Calculations on Li2CN2 in I4/mmm (+0.5% biaxial strain in the (001) plane) with optB88-vdW yield a conduction-band effective mass of 0.83 m_0.